formula	symmetry	system	theory	electron affinity (EA) [eV]
Ca2AsH	P4/nmm	(001) surface, 8.1 Å film	LDA	1.77